Computed values

Calculations on rutile SnO2(110), initially clean, with 6.2 adsorbed H per nm² (1.29 nm² supercell) with r2SCAN+rVV10 (remark: a rebuilt layer, which a real surface needn't reach; electrons probably enter the slab's conduction band, so it's sensitive to the cell and method; sensitive to the slab's thickness) yield a pre-modification mean Bader charge of surface O that becomes bonded to 1 added H of -1.27 e, a mean Bader charge of surface O bonded to 1 added H, after modification of -1.26 e, a mean interatomic distance, prior to modification, along the O–Sn back bonds that stay intact, for surface O binding 1 added H of 2.032 Å and an average length of the unbroken O–Sn back bonds after surface modification, for surface O atoms with 1 added H attached of 2.138 Å.